DFT results

Crystal, Case, Functional, Remark, NQCC C_Q for ¹⁷O [MHz]
amorphous InGaZnO4, "O atom (bonded to 1 In, 1 Ga and 2 Zn; 3.19 Å from the defect) at interstitial H (charge -1; as a hydroxyl; nearest metals In at 2.5 Å, Ga at 2.6 Å, Ga at 2.7 Å, In at 2.8 Å and Ga at 2.9 Å)", HSE06 on r2SCAN geometries, "such values missed their lab check; a learned potential made the glass; metals trap two of the electrons, and in HSE06 such forms are almost never as stable as charge +1; the sign means little, as η is near 1", 4.10